{"formula": "hexagonal BaPbMn2O6", "sg": "P-6m2", "xc": "DFT (LDA)", "magnetization M [μ_B/atom]": 0.58}
{"formula": "tetragonal Fe6Co6PtNi", "sg": "P4mm", "case": "pressurized to 8 GPa", "xc": "DFT-PBE", "magnetization M [μ_B/atom]": 1.98}
{"formula": "BaFe2V2O8", "sg": "P1", "xc": "PBE+U", "magnetization M [μ_B/atom]": 0.61}
{"formula": "trigonal MgCoO2", "sg": "P3m1", "xc": "DFT (LDA)", "remark": "not the ground state", "magnetization M [μ_B/atom]": 0.75}